DFT results

Sc$_3$GeSe$_2$ [Immm] by LDA → Θ$_D$ (elastic) 418.5 K
Co2SbAsTe2 [P21] by PBEsol → Θ$_D$ (elastic) 384.8 K
SrCaMgAs$_2$ [Cmc2$_1$] by PET-OMat-S+D3(BJ) (machine-learned potential) → Θ$_D$ (elastic) 315.8 K
Sc$_3$CuO$_6$ [P$\bar{1}$] by r2SCAN → Θ$_D$ (elastic) 653.5 K
MgAg$_2$SiTe$_4$ [I$\bar{4}$2m] by PBEsol → Θ$_D$ (elastic) 173.8 K
Na$_2$Li$_2$SrP$_2$ [R$\bar{3}$m] by PBEsol → Θ$_D$ (elastic) 418.6 K
HgZn$_7$S$_8$ [P3m1] by PBEsol → Θ$_D$ (elastic) 314.5 K
Ca2MgTe3 [P-3m1] by PBEsol → Θ$_D$ (elastic) 254.1 K
HfSnO4 [Pmmm] by r2SCAN → Θ$_D$ (elastic) 517.9 K
Ti$_2$ZnGa [I4/mmm] by PBEsol → Θ$_D$ (elastic) 410.5 K
Sc$_4$Ga$_5$Si$_3$ [Cm] by PET-OMAD-S (machine-learned potential) → Θ$_D$ (elastic) 349.0 K
NbTi$_3$C$_4$ [Pmmm] by PBEsol → Θ$_D$ (elastic) 901.0 K
Co$_3$NiCu$_8$ [P$\bar{3}$m1] by EAM (force field) → Θ$_D$ (elastic) 375.8 K